Simulation summary

Formula & Space group & Method & Spectral reflectance R(λ) at 450 nm [%] & Spectral reflectance R(λ) at 550 nm [%] & Spectral reflectance R(λ) at 633 nm [%] & Spectral reflectance R(λ) at 650 nm [%] \\
\hline
Ti5Mn2Ga intermetallic & I4/mmm & r2SCAN & 53 & 55 & 54 & 55 \\
BaAu2AlSe4 & I222 & r2SCAN+rVV10 & 24 & 23 & 19 & 19 \\
Sr2Au3Zn5 & P-4m2 & r2SCAN & 60 & 75 & 69 & 68 \\
Sr2PtGa intermetallic & R3m & r2SCAN+rVV10 & 51 & 47 & 59 & 58 \\
CaMg2Zn3 intermetallic & P6_3/mmc & r2SCAN & 77 & 77 & 78 & 78 \\
La2Ir3PtGa4 intermetallic & P-4m2 & r2SCAN & 53 & 52 & 49 & 51 \\
Mg2Pt8Sb (magnesium platinum antimonide) & P4/mmm & r2SCAN & 66 & 68 & 70 & 70 \\
Mg2Cu2Au3 intermetallic & Cmmm & r2SCAN & 69 & 73 & 78 & 79 \\